crystal; space group; case; method; result; experiment
Mg2ZnAl; P4mm, #99; -; WC; "density of states within about 0.2 eV of the Fermi level 0.399 states/eV per atom; mean Fermi velocity 8.692 10⁵ m/s"; -
Mg2Ni; I4/mcm, #140; -; PET-OMat-S (machine-learned potential); formation energy -0.2 eV per atom; Mg2Ni (hexagonal, P6222): formation enthalpy -12.4 kcal/mol, or -0.179 eV/atom (298 K)
Sc5Ru4In; P4/mmm; -; HSE06; bulk modulus 123 GPa; -
Ti4TaAl5; P4/mmm, #123; +1.6% equibiaxial strain in (001); HSE06; theoretical band gap 0.0 eV; -